DFT results

compound & case & functional & remark & energy of the initial state with respect to the neutral dangling bond plus free HCl [eV] \\
\hline
Ge3≡Ge• dangling bond near the SiO2/Ge(001) interface & 0.7 Å into the Ge from interface 1, total charge 0, reaction: Ge• + HCl → Ge-Cl + H & RPBE & one path at one site in one model; the released atom ends up bonded, not free; an end point may not be fully relaxed; the reactants have a lower arrangement; not checked against measurements & 1.45 \\